Computed values

a collision-limit estimate on r2SCAN-D4//PBE0-D3(BJ) predicts that the gas-phase reaction HfCl4(PH3) → HfCl4 + PH3 (remark: not checked against measurements) has a log10 of an upper bound on the high-pressure rate constant in s⁻¹ at 200 °C of 12.6.
HSE06 (partly with r2SCAN force constants) + T-matrix and Boltzmann transport predicts that arsenic at the nitrogen position in zincblende boron nitride (1×10²⁰ cm⁻³ of defects in the +2 charge state, neglecting phonon-carrier scattering) (remark: the same calculation in r2SCAN missed its lab check on dopants that give free carriers; the defect's scattering is probably a little low; rough, as its electronic state depends on the k-points; the force constants are rough) has a lattice thermal conductivity (LTC) at T = 200 K of 427 W/(m·K), a lattice thermal conductivity (LTC) at T = 400 K of 236 W/(m·K) and a lattice thermal conductivity (LTC) at T = 600 K of 208 W/(m·K).
r2SCAN+rVV10 on rescaled rev-vdW-DF2 geometries predicts that a single O-for-Ti substitution 4.7 Å under the terminating Si plane of C54 TiSi2(111) (axis convention a < b < c, O relaxes away from the substitutional site) (remark: the same calculation in rev-vdW-DF2 missed its lab check on pure metals; the clean surface is partly reconstructed) has a ΔE for host + H2O(g) → host with O replacing one Ti + H2(g) + Ti(s) of 3.60 eV.
B2GP-PLYP-D3(BJ)//ωB97X-D3(BJ) predicts that the reaction SnH2(AsH3)(g) + e⁻ → SnH(AsH3)⁺(g) + H(g) + 2e⁻ (remark: not checked against measurements) has a thermochemical threshold Eth(0 K) of 8.96 eV.
rev-vdW-DF2 predicts that the reaction TaN* → Ta* + N* on N-terminated ε-TaN(10-11) (remark: this method puts whole depositions too far uphill) has a reaction energy relative to isolated adsorbed species, without coadsorbate interactions of 1.29 eV.
r2SCAN + a Boltzmann size-effect model predicts that Ta2Si (space group I4/mcm) ((111) top surface, current in that plane and perpendicular to [10-1], single crystal with fully diffuse surfaces) (remark: not checked against measurements; its bulk resistivity comes from a calculation that missed its lab check) has a resistivity of a 5 nm wide square wire at 295 K of 75.7 μΩ-cm, a resistivity of a 10 nm wide square wire at 295 K of 57.5 μΩ-cm and a resistivity of a 20 nm wide square wire at 295 K of 48.5 μΩ-cm.
HSE06 hybrid DFT predicts that polar orthorhombic (Pca21) Hf0.5Zr0.5O2 with Sb on 12.5% of the cation sites and compensating vacancies on 3.12% of the O sites (stress-free, one quasi-random Hf14Zr14Sb4O62 cell) has a one third of the trace of the static dielectric tensor at fixed strain of 32.4, a long-axis (a) static dielectric constant, strain-clamped of 24.9, an εb at fixed strain (static) of 30.0 and a static relative permittivity εr along the polar c-axis at constant strain of 42.3.
DFT-LDA predicts that polar orthorhombic (Pca21) ZrO2 with Y on 6.25% of the cation sites and Ta on 6.25% of the cation sites (stress-free, one quasi-random Zr28Y2Ta2O64 cell, single domain, axis 1 the long one and 3 along the polarization as counted from fluorite) (remark: not checked against measurements) has a piezoelectric charge coefficient (d33) of -3.6 pm/V, a piezoelectric charge coefficient (d31) of -0.8 pm/V, a piezoelectric charge coefficient (d32) of -2.7 pm/V, a piezoelectric charge coefficient (d15) of -1.8 pm/V, a piezoelectric charge coefficient (d24) of 9.4 pm/V and a d33,f piezo coefficient of a clamped thin film (c-axis direction) of -4.91 pm/V.
rev-vdW-DF2//r2SCAN+rVV10 gives hexafluoroacetylacetone (enol) adsorbed on amorphous Al2O3 with 7.2 OH per nm² (molecular adsorbate, areal density 0.90 nm⁻²) (remark: not checked against measurements; one small patch, and a learned potential made the glass; the surface is metastable, as it has a lower form) an E_ads (negative for stable adsorption) of -1.18 eV.
HSE06 hybrid DFT gives the complex formed by an interstitial hydrogen atom and carbon at the oxygen position in bixbyite indium oxide (most favourable atomic arrangement for each defect charge) (remark: not checked against measurements) a Fermi level above EV at which the stable charge state changes between +1 and -1, for a hydrostatic volume change of -1.5% of 2.453 eV, a Fermi level above EV at which the stable charge state changes between +1 and -1, for a hydrostatic volume change of +1.5% of 2.474 eV, a defect level (+1/-1) above Ev with -2% biaxial strain in the (001) plane, in the energetically preferred orientation of 2.589 eV, a CTL (+1/-1) from the valence band edge at -1% strain, [110] uniaxial loading, most favourable orientation of 2.489 eV and a CTL (+1/-1) from the valence band edge at +1% strain, [110] uniaxial loading, most favourable orientation of 2.503 eV.
r2SCAN meta-GGA gives YSi2 (space group P6/mmm) (r2SCAN structure) (remark: the lattice has imaginary phonons at 295 K in one or more functionals) a resistivity–mean free path product for transport along a, constant-λ approximation of 6.73 ×10⁻¹⁶ Ω m², a ρ₀λ product along c (constant mean free path approximation) of 12.9 ×10⁻¹⁶ Ω m² and a resistivity scaling figure of merit ρλ (constant-λ approximation, from orientation-averaged σ) of 8.00 ×10⁻¹⁶ Ω m².
rev-vdW-DF2 gives the elementary step *AlH2(N(CH3)3) → *AlH2 + *N(CH3)3 on the (0001) surface of ruthenium (remark: this method puts whole depositions too far uphill) a reaction energy relative to isolated adsorbed species, without coadsorbate interactions of 0.55 eV.
HISS gives a substitutional fluorine impurity (F_O) in an amorphous oxide of In and Zn in the atomic ratio 2:1 (at an O position whose bonds to In were 2.05, 2.10, 2.20 and 2.34 Å long before the defect was created) (remark: a learned potential made the glass; not checked against measurements; one site in one model) a ΔE for filling V_O with ½F2 (q = 0 → +1, EF = E_CBM, negative if favorable) of -5.48 eV and a ΔE for filling V_O with ½F2 (q = +2 → +1, EF = E_CBM, negative if favorable) of -4.15 eV.
RPBE predicts that a single Rh adatom on Rh(111) with Sn in a quarter of its top layer (remark: not checked against measurements; the added element's arrangement is assumed) has an Ed (hopping, easiest direction) of 0.265 eV.
r2SCAN+rVV10 predicts that the band of the antisymmetric deformation of CH3 bonded to C (2 modes per cell) at the reacting site after the step OH* + EtSH → SEt* + H2O on hydroxylated monoclinic HfO2(-111), with 2.3 terminal OH and 2.3 bridging OH per nm² (1.3 nm² cell) (remark: such values missed their lab check in r2SCAN+rVV10; the product may have lower forms) has a harmonic freq. (intensity-weighted avg.) of 1473 cm-1 and a harmonic wavenumber after deuteration (H → D) of 1065 cm-1.
RPBE-D3//r2SCAN+rVV10 predicts that adsorbed CH4 on β-Si3N4(0001) with surface densities of 6.0 nm⁻² OH and 6.0 nm⁻² NH (molecular adsorbate, areal density 0.67 nm⁻²) (remark: not checked against measurements; the surface is metastable, as it has a lower form) has an E_ads (negative for stable adsorption) of -0.16 eV.
ωB97M-V//r2SCAN+rVV10 gives the etch step (*Ge)2(*SiH)GeH + H2O2(g) → (*Ge)2GeH(OH) + *SiH(OH) (H2O2 breaking the Ge-Si dimer bond) on Si0.5Ge0.5(100)-(2×1) surface, each dimer atom capped by one H (lateral cell area of 1.22 nm²) (remark: not checked against measurements; one random arrangement of the alloy) a reaction energy from the separated reactants to the product of -4.73 eV.
ωB97M-V//ωB97X-D3(BJ) predicts that the vapor-phase conversion of TiCl4 to Ti(N(CH3)2)Cl3 by protonolysis with HN(CH3)2 (byproduct HCl) has a κ_Eckart (highest TS, 100 °C) of 1.2, a κ_Eckart (highest TS, 200 °C) of 1.1, a κ_Eckart (highest TS, 300 °C) of 1.1 and a κ_Eckart (highest TS, 400 °C) of 1.1.
transition-state theory on r2SCAN+rVV10 predicts that the reaction O-H* + HfCp2Me2 → O-Hf(C5H5)2Me* + CH4 (HfCp2Me2 = bis(cyclopentadienyl)dimethylhafnium) on hydroxylated m-ZrO2(-111) with 4.5 × 10¹⁴ bridging OH/cm² (lateral cell area 1.33 nm², under 10 Pa of gas) (remark: this method missed its lab check on sticking probabilities) has a log10 of the backward rate constant (s⁻¹) at 250 °C of -7.6 and a log10 of the reaction probability per impingement at T = 250 °C of -0.3.
rev-vdW-DF2 predicts that CCCCC adsorbed on Al-terminated γ-TiAl(110) has a shortest C–Al bond length between adsorbate and surface of 2.04 Å, a shortest C–Ti bond length between adsorbate and surface of 2.12 Å and a d_max(C-C) within the adsorbate of 1.47 Å.
rev-vdW-DF2 gives the band of the Al-N stretch of NH2 bonded to Al (mixed with the motion of the slab's own bonds; the lower in wavenumber of 2 such; 2 modes per cell) at the reacting site before the step N-H* + Hf(NMe2)4 → N-Hf(NMe2)3* + HNMe2 on AlN(10-10) surface with each top-layer Al capped by one NH2 and each top-layer N by one H (lateral cell size 0.9 nm²) a ⟨d⟩ of the stretching bonds of 1.844 Å.
PBEsol on r2SCAN+rVV10 geometries predicts that N_O at the 180° domain wall on (010) in polar orthorhombic HfO2 (space group Pca2_1) (with the tetragonal pattern kept and the polar layers in register, at -1% biaxial strain across the polar axis, charge -1, defect at (0.25, 0.25, 0.25) of the non-polar parent's cell, 4-fold O site, one defect per 53 Å² of wall, wall moving with oxygen staying in its cation tetrahedron) (remark: not checked against measurements; uncorrected for its images' field, which can attract the wall) has a migration barrier for the domain-wall step through the defect, easier direction of 0.187 eV, a domain-wall step barrier through the defect, harder direction of 0.417 eV, an overall activation energy for the domain wall to cross the defect, easier direction of 0.422 eV and an overall activation energy for the domain wall to cross the defect, harder direction of 0.428 eV.
r2SCAN meta-GGA predicts that Al on Zn's site at the intrinsic stacking fault on (111) in ZnTe (space group F-43m) (charge +1) has a Bader charge of Al at the site nearest the fault plane of 2.02 e, a distance between aluminum and its closest atom, for Al on the site nearest the fault plane of 2.647 Å, an aluminum Bader net charge away from the fault (bulk-like site) of 2.02 e and a distance between Al and its closest neighboring atom, far from the fault of 2.646 Å.
r2SCAN with HSE06 band edges gives lead at the zinc position in indium gallium zinc oxide (space group R3m) (atoms exchanged with reservoirs of the pure elements) (remark: not checked against measurements) an E_form (EF at midgap) of 1.24 eV and an energetically most favorable charge state, Fermi level halfway between VBM and CBM of 2 e.